Calculations on MnFe2Rh (I4/mmm, tetragonal) with vdW-DF-cx+SOC yield a density of states within about 0.2 eV of the Fermi energy of 1.556 states/eV per atom, a maximum atom-resolved spin moment of 0.985 Bohr magnetons and a maximum on-site orbital magnetic moment (absolute value) of 0.036 Bohr magnetons. Calculations on BSi2As (I-42d, tetragonal) (-0.75% isotropic strain within the (001) plane) with B3PW91 yield a volume of 16.1 Å3/atom.